Within EV93, tetragonal BaAu2 (110) (space group I41/amd, no. 141) (film thickness 4.7 Å) (remark: doubtful: the k-mesh, or the interpolation on it, may be too coarse) is found to have a DOS near EF (about ±0.2 eV) of 0.309 states/eV per atom.

Within r2SCAN+SOC, tetragonal IrPd3 (100) (space group I4/mmm, no. 139) (film thickness 7.8 Å) is found to have a DOS near EF (about ±0.2 eV) of 1.328 states/eV per atom.

A freestanding sheet of 1T-HfTe2 (2-layer) was studied in rev-vdW-DF2, where its DOS near EF (about ±0.2 eV) equals 0.268 states/eV per atom.

Within vdW-DF3-opt2, orthorhombic Y6Rh5Pd (010) (space group Cmmm, no. 65) (film thickness 7.2 Å) (remark: doubtful) is found to have a DOS near EF (about ±0.2 eV) of 0.571 states/eV per atom.